Q: What does r2SCAN give for triclinic AlZnAgTe<sub>3</sub> in No. 1?
A: The highest phonon frequency at q = 0 for the cell used in the calculation is 328.8 cm⁻¹.